Computed values

LaSc₂In₂Ga intermetallic (space group I4/mmm)
functional: WC
remark: doubtful: it includes the strain energy of another functional's geometry
energy of mixing from LaSc2In3 and LaSc2Ga3 in the P4/mmm structure: 22.74 meV/atom

La2Sc4In3Ga3 (space group I4/mmm)
functional: vdW-DF-cx
remark: doubtful: it includes the strain energy of another functional's geometry
energy of mixing from LaSc2In3 and LaSc2Ga3 in the P4/mmm structure: 28.58 meV/atom